DFT results

Crystal  Symmetry  Theory  Result
Pt₈Ga₂Sb  C2/m  r²SCAN  electrons per atom (filled shells, Pt 5d) 9.0; band centre from the Fermi level (filled shells, Pt 5d) -3.28 eV; electrons per atom (filled shells, Ga 4s) 1.1; band centre from the Fermi level (filled shells, Ga 4s) -7.90 eV; electrons per atom (filled shells, Ga 4p) 2.2; band centre from the Fermi level (filled shells, Ga 4p) -4.71 eV
RbSn₂(AsO₄)₃  R3̄c  r²SCAN  electrons per atom (filled shells, Rb 4p) 6.0; band centre from the valence band top (filled shells, Rb 4p) -7.75 eV; electrons per atom (filled shells, Sn 5s) 0.6; band centre from the valence band top (filled shells, Sn 5s) -7.43 eV; electrons per atom (filled shells, Sn 5p) 0.9; band centre from the valence band top (filled shells, Sn 5p) -4.80 eV
Cs₂Pt₃Se₄  Fmmm  r2SCAN+rVV10  electrons per atom (filled shells, Cs 5p) 6.0; band centre from the valence band top (filled shells, Cs 5p) -8.93 eV; electrons per atom (filled shells, Pt 5d) 8.8; band centre from the valence band top (filled shells, Pt 5d) -2.60 eV; electrons per atom (filled shells, Se 4p) 4.5; band centre from the valence band top (filled shells, Se 4p) -3.44 eV
La₂Pt₆CuB  R3̄m  r²SCAN  electrons per atom (filled shells, Cu 3d) 9.7; band centre from the Fermi level (filled shells, Cu 3d) -2.50 eV; electrons per atom (filled shells, B 2p) 2.6; band centre from the Fermi level (filled shells, B 2p) -5.14 eV
Rb₂KVS₄  Pmmn  r2SCAN+rVV10  electrons per atom (filled shells, S 3p) 4.9; band centre from the valence band top (filled shells, S 3p) -1.80 eV
ordered Y₃SbTe₀.₅Se₁.₅  C2/m  r2SCAN+rVV10  electrons per atom (filled shells, Y 4d) 2.1; electrons per atom (filled shells, Sb 5s) 1.5; band centre from the Fermi level (filled shells, Sb 5s) -9.98 eV; electrons per atom (filled shells, Sb 5p) 3.9; band centre from the Fermi level (filled shells, Sb 5p) -3.00 eV; electrons per atom (filled shells, Te 5s) 1.6
ordered Y₂Sn₀.₇₅Ge₀.₂₅Te  R3̄m  r2SCAN+rVV10  electrons per atom (filled shells, Y 4d) 2.0; band centre from the Fermi level (filled shells, Y 4d) -2.36 eV; electrons per atom (filled shells, Sn 5s) 1.4; band centre from the Fermi level (filled shells, Sn 5s) -7.02 eV; electrons per atom (filled shells, Sn 5p) 3.2; band centre from the Fermi level (filled shells, Sn 5p) -1.36 eV
FeRhPd2  Pmmn  r²SCAN  electrons per atom (filled shells, Fe 3d) 6.4; band centre from the Fermi level (filled shells, Fe 3d) -3.65 eV; electrons per atom (filled shells, Rh 4d) 8.3; band centre from the Fermi level (filled shells, Rh 4d) -2.59 eV; electrons per atom (filled shells, Pd 4d) 9.3; band centre from the Fermi level (filled shells, Pd 4d) -3.30 eV
Hg3O(AsO4)  P21/c  r²SCAN  electrons per atom (filled shells, O 2p) 5.1; band centre from the valence band top (filled shells, O 2p) -2.83 eV
HgBiSb  P2₁/m  r2SCAN+rVV10  electrons per atom (filled shells, Hg 5d) 10; band centre from the Fermi level (filled shells, Hg 5d) -6.86 eV; electrons per atom (filled shells, Bi 6s) 1.9; band centre from the Fermi level (filled shells, Bi 6s) -11.19 eV; electrons per atom (filled shells, Bi 6p) 3.2; band centre from the Fermi level (filled shells, Bi 6p) -3.01 eV
W₂Rh₃Pt₃  Pm  r²SCAN  electrons per atom (filled shells, W 5d) 4.7; band centre from the Fermi level (filled shells, W 5d) -3.80 eV; electrons per atom (filled shells, Rh 4d) 8.2; band centre from the Fermi level (filled shells, Rh 4d) -3.30 eV; electrons per atom (filled shells, Pt 5d) 8.8; band centre from the Fermi level (filled shells, Pt 5d) -4.44 eV
LaY₃  Cmcm  r²SCAN  electrons per atom (filled shells, La 5d) 2.5; band centre from the Fermi level (filled shells, La 5d) -1.06 eV; electrons per atom (filled shells, La 4f) 0.1; band centre from the Fermi level (filled shells, La 4f) -0.56 eV; electrons per atom (filled shells, Y 4d) 1.9; band centre from the Fermi level (filled shells, Y 4d) -0.92 eV
AmTa₄O₁₁  P6₃22  r²SCAN  electrons per atom (filled shells, O 2p) 4.9; band centre from the Fermi level (filled shells, O 2p) -6.35 eV
NbPtCuZn  F4̄3m  r²SCAN  electrons per atom (filled shells, Zn 3d) 10; band centre from the Fermi level (filled shells, Zn 3d) -7.32 eV
CrAm2O4  I4/mmm  r2SCAN+U  electrons per atom (filled shells, Cr 3d) 4.1; band centre from the Fermi level (filled shells, Cr 3d) -4.01 eV; electrons per atom (filled shells, Am 6d) 1.1; band centre from the Fermi level (filled shells, Am 6d) -4.93 eV; electrons per atom (filled shells, Am 5f) 6.5; band centre from the Fermi level (filled shells, Am 5f) -0.55 eV
NaTlPb₂Br₆  R3  r2SCAN+rVV10  electrons per atom (filled shells, Br 4p) 5.5; band centre from the valence band top (filled shells, Br 4p) -1.89 eV